Simulation summary

formula & system & method & remark & energy of the crystal that it was cut from relative to the bulk monoclinic (P21/c) phase [meV per cation] \\
\hline
vacuum-separated Hf$_{0.5}$Zr$_{0.5}$O$_2$ (110) slab containing 6 cation planes and constructed from the tetragonal structure (space group P42/nmc) & 3.6 × 3.6 × 5.2 Å cell setting, Hf/Zr ordered in alternate layers, substitutional NH on 2 O site(s) per 26 Å² of each surface & LDA on r2SCAN+rVV10 geometries & not checked against measurements & 84.7 \\
a free-standing (011) film of 8 cation layers cut from non-polar orthorhombic (Pbcn) ZrO2 & indexed on a 5.0 × 5.6 × 5.2 Å cell, with 2 H2O taken up on each face per 38 Å² cell & PBEsol on r2SCAN+rVV10 geometries & not checked against measurements & 159.5 \\
free-standing (011)-oriented film of polar orthorhombic HfO$_2$ (Pmn21, 3 cation layers thick) & 3.4 × 5.1 × 3.8 Å cell setting, bare surfaces identified by the as-cleaved polarization direction & r2SCAN+rVV10 & not checked against measurements & 109.9 \\